First-principles data

CoPd₂Te₆ in C2/m by r2SCAN+rVV10 -> layer strain upon isolation from the bulk -4.1 %, interlayer d-spacing of the bulk 5.25 Å, shortest interlayer contact 3.37 Å